Calculated properties

Cu2InGaTe2Se2 (C2), neutral Se vacancy by r2SCAN+rVV10 => vacancy-induced change in total magnetic moment 0.00 μ_B
orthorhombic Ho2 Se2 Te1 (No. 70), point defect V_Se⁰ by r2SCAN+rVV10 (remark: 4f moments left out) => vacancy-induced change in total magnetic moment 1.07 μ_B
triclinic Al1 Cu2 In1 S3 Se1 (No. 1), point defect V_Cu⁰ by DFT-r2SCAN => vacancy-induced change in total magnetic moment 0.00 μ_B
orthorhombic Nd1 P1 S1 (No. 62), point defect V_S⁰ by r2SCAN+rVV10 (remark: 4f moments left out) => vacancy-induced change in total magnetic moment 0.00 μ_B
grumiplucite (Bi2HgS4), point defect V_S⁰ by r2SCAN+rVV10 => vacancy-induced change in total magnetic moment 0.00 μ_B
orthorhombic O3 Rh1 Y1 (No. 62), point defect V_O⁰ by DFT-r2SCAN => vacancy-induced change in total magnetic moment 0.00 μ_B
tetragonal Ge1 S4 Si1 (No. 82), point defect V_S⁰ by DFT-r2SCAN => vacancy-induced change in total magnetic moment 0.00 μ_B
CuCdAlTe3 (Cm), neutral Cu vacancy by DFT-r2SCAN => vacancy-induced change in total magnetic moment 0.00 μ_B
clinopyroxene CaZnGe2O6, point defect V_O⁰ by DFT-r2SCAN => vacancy-induced change in total magnetic moment 0.00 μ_B
stannite Cu2CdSnSe4 (I-42m), neutral Cu vacancy by DFT-r2SCAN => vacancy-induced change in total magnetic moment 0.00 μ_B
hexagonal N2 Sc3 Zn1 (No. 194), point defect V_N⁰ by DFT-r2SCAN => vacancy-induced change in total magnetic moment -1.34 μ_B
rhombohedral In1 Mn2 Pd4 Sn1 (No. 166), point defect V_In⁰ by DFT-r2SCAN => vacancy-induced change in total magnetic moment 0.11 μ_B